First-principles data

Cl at the asymmetric 52.2° grain boundary (3 -4 0)/(2 -11 10) (Σ75) in bcc Mo, lowest arrangement found, 1.34 solute atoms per nm² | r²SCAN (remark: the solute changed the boundary's structure; a lower structure may exist) | closest Cl-Mo approach 2.35 angstrom | average Bader charge of the chlorine solutes -0.77 e | mean atomic volume of the Cl solutes from Voronoi tessellation 17.4 Å3